DFT results

We ran r2SCAN+rVV10 on Al_Ga in TaPd9Ga2 (P4/mmm) (1/8 substitution) (remark: doubtful: it includes the strain energy of another functional's geometry) and found that its substitution energy is -0.53 eV.
We ran DFT-PBEsol on the (001) face of K2NiF4-type Sr2CrO4 (12.6 Å slab) and found that its work function is 2.54 eV.
When Rb2NiBi2 (Cmcm) is calculated with DFT (LDA), the computed band gap is 0.00 eV.
When the (110) face of V4CrCo (P4/mmm) (4.1 Å slab) is calculated with DFT-HSE06, the computed band gap is 0.00 eV.
We ran DFT-HSE06 on NiCo2O4 (I4_1/amd) and found that its largest spin moment on one atom is 1.716 μB.
We ran DFT-PBEsol on Nb_Zr (site 3 of 3) in HfZr5N5 (P-1) (1/15 substitution) and found that its substitution energy is 1.12 eV.
When the (101) face of Ca3Mg4 (I4/mmm) (3.7 Å slab) is calculated with SevenNet-l3i5 (machine-learned potential), the surface energy is 0.46 J/m2.
When the (100) face of KLiCrO4 (I-4) (5.5 Å slab) is calculated with DFT-HSE06, the ionization energy is 6.72 eV.
When Ti4Fe5Al (P4/mmm) is calculated with EAM (force field), the elastic constant C44 is 80.22 GPa, the Poisson's ratio (Hill average) is 0.324, the longitudinal speed of sound in a polycrystal is 5.577 km/s, the transverse speed of sound in a polycrystal is 2.846 km/s and the elastic Debye temperature is 393.9 K.
When Sr4Zn3SF13 (P-62m) (middle pair) is calculated with DFT-r2SCAN (remark: doubtful: the cell's symmetry or starting geometry may have kept it from a lower structure), the interaction energy of the pair (negative for attraction) is 0.397 eV.
We ran SevenNet-l3i5 (machine-learned potential) on Ge3PO4F3 (P1) and found that its bulk modulus is 10 GPa.
We ran PET-OMat-S+D3(BJ) (machine-learned potential) on a 2D form of ZrSnS3Se (Pmn2_1) (layer number N = 1) and found that its energy of formation is -0.90 eV/atom.